Computed values

* tetragonal InIr2Zr2 [P4/mbm, No. 127]: r2SCAN meta-GGA ε″ (interband, 0.5 eV) 71, ε″ (interband, 0.75 eV) 52, ε″ (interband, 1 eV) 44, ε″ (interband, 1.25 eV) 39, ε″ (interband, 1.5 eV) 25, ε″ (interband, 2 eV) 18
* orthorhombic In2Ir2Mg [Immm, No. 71]: r2SCAN meta-GGA ε″ (interband, 3 eV) 6.4, ε″ (interband, 5 eV) 11
* tetragonal CuPd3Si4Y2 [P-4m2, No. 115]: r2SCAN meta-GGA ε″ (interband, 0.5 eV) 40, ε″ (interband, 0.75 eV) 37, ε″ (interband, 1 eV) 27, ε″ (interband, 1.25 eV) 19, ε″ (interband, 1.5 eV) 15, ε″ (interband, 2 eV) 11
* tetragonal GeLa2Pt4Sb3 [P-4m2, No. 115]: r2SCAN meta-GGA ε″ (interband, 0.5 eV) 44, ε″ (interband, 0.75 eV) 27, ε″ (interband, 1 eV) 23, ε″ (interband, 1.25 eV) 18, ε″ (interband, 1.5 eV) 16, ε″ (interband, 2 eV) 16
* tetragonal Al4IrPd3 [P4/mmm, No. 123]: r2SCAN meta-GGA ε″ (interband, 3 eV) 8.0, ε″ (interband, 5 eV) 6.2
* hexagonal MgRh6Sb4 [P-6m2, No. 187]: r2SCAN meta-GGA ε″ (interband, 0.5 eV) 44, ε″ (interband, 0.75 eV) 29, ε″ (interband, 1 eV) 27, ε″ (interband, 1.25 eV) 24, ε″ (interband, 1.5 eV) 22, ε″ (interband, 2 eV) 17
* hexagonal Nb2SiV3 [P63/mmc, No. 194]: r2SCAN meta-GGA ε″ (interband, 3 eV) 19, ε″ (interband, 5 eV) 12
* NbNi2Zn2 [Cmmm]: r2SCAN meta-GGA ε″ (interband, 3 eV) 16, ε″ (interband, 5 eV) 8.4